Calculated properties

| crystal | symmetry | theory | result |
|---|---|---|---|
| GaAlPSb | Pmm2 | r2SCAN | lattice constant a 4.103 Å; lattice constant b 4.105 Å; lattice constant c 5.821 Å; density 4.225 g/cm³; mean distance to the nearest neighbour 2.469 Å |
| GaAl2B2N5 | R3m | PET-OMat-S (machine-learned potential) | shear modulus (Hill average) 112.0 GPa; Young's modulus (Hill average) 287.4 GPa; elastic constant C11 339.7 GPa; elastic constant C12 185.6 GPa; elastic constant C13 93.48 GPa; elastic constant C33 584.1 GPa |